Simulation summary

- (1 1 0)-oriented orthorhombic TlPS<sub>3</sub> surface (space group Immm), 15.4 Å thick film: HISS electron affinity χ 3.29 eV
- SrRuO3 (space group I4/mcm), Zr substituting for Sr, 1 in 8: HSE12s total spin moment m<sub>s</sub> of the cell 14 μ_B, maximum atom-resolved spin moment 1.194 μ_B
- beta′-MoO<sub>3</sub>, Ni<sub>Mo</sub> defect (site 1 of 2), on 1 of 8 sublattice sites: DFT-r2SCAN mean distance between the dopant and its 6 nearest neighbours 1.854 Å, ΔV/V (per-atom volumes) -3.388 %
- tetragonal Sc<sub>2</sub>PdAu intermetallic (space group P4/mmm), neutral Au<sub>Sc</sub> defect, 32-atom cell, chemical potentials of the pure elements: DFT-HSE06 (remark: doubtful: it includes the strain energy of another functional's geometry) E<sub>form</sub> 0.59 eV